Computed values

Formula; System; Functional; Remark; Result
Si(111), with one OH on each top Si atom; recoil ejection of Si from the surface, kick along the outward normal to the Si atom, which has 4 Si-Si bonds to the surface and lies 2.92 Å below the highest atom, 1.15 nm² cell at 0 K, one trajectory after a recoil of 13.62 eV; r²SCAN molecular dynamics; -; "rise in potential energy 52.84 fs into the simulation 8.74 eV; rise in potential energy 64.84 fs into the simulation 9.68 eV; rise in potential energy 79.84 fs into the simulation 10.58 eV; rise in potential energy 97.84 fs into the simulation 11.01 eV; rise in potential energy 120.34 fs into the simulation 11.08 eV"
amorphous HfO₂ after 0.8 per nm² O-to-2 Br replacements on the bare surface; recoil ejection of HfBr from the surface, Hf at z_top − 1.65 Å (z_top = highest atom), HfBr kicked as one unit along the outward normal with its shared ligands, bonded to the surface via 5 Hf-O and 1 Br-Hf, A = 1.19 nm², T = 0 K, 20.77 eV recoil, single trajectory; r²SCAN molecular dynamics; a learned potential made the glass; "rise in potential energy 14.45 fs into the simulation 1.74 eV; rise in potential energy 28.78 fs into the simulation 3.79 eV; rise in potential energy 43.64 fs into the simulation 5.65 eV; rise in potential energy 58.91 fs into the simulation 6.74 eV; rise in potential energy 76.95 fs into the simulation 8.66 eV; rise in potential energy 95.16 fs into the simulation 9.43 eV"